Computed values

Formula, Space group, System, Method, Mean atomic volume [A^3/atom]
trigonal AgPtB, "P-3m1, trigonal", 4 + 4 superlattice, vdW-DF3-opt1, 13.2